First-principles data

| Formula | Case | Theory | Remark | Result |
|---|---|---|---|---|
| argutite (germania) | point defect F_O, lowest-energy configuration for each charge state | HSE06 | not checked against measurements | min eig(P_ij), elastic dipole tensor, q = +1, E_F − E_VBM = 0 (positive for expansion) -4.3 eV; intermediate principal component of the defect elastic dipole in charge state +1, Fermi energy at the valence-band maximum, positive for a defect that expands the host 3.0 eV; maximum eigenvalue of the elastic dipole tensor P_ij for q = +1 and E_F = E_VBM (positive = expansive) 9.9 eV |
| isolated Rh adatom at an Ti-alloyed B-type step edge on Rh(111) (Ti in alternate edge sites) | - | PBEsol | the adatom is metastable, as it's lower once it enters or rearranges the surface; the added element's arrangement is assumed | adatom energy at the step bottom relative to the terrace -1.108 eV |
| zinc blende AlN doped with 4.17% Lu on the cation sites | zero stress, one Al₄₆Lu₂N₄₈ special quasirandom structure (SQS) | r2SCAN+rVV10 | - | cell volume normalised by the number of cation sites 21.24 Å^3 |
| gas-phase electron-impact dissociative ionization HC₃N + e⁻ → H⁺ + NCCC + 2e⁻ | parent molecule: cyanoacetylene | r2SCAN-D4//ωB97X-D3(BJ) | - | thermochemical threshold E_th(0 K) 19.25 eV |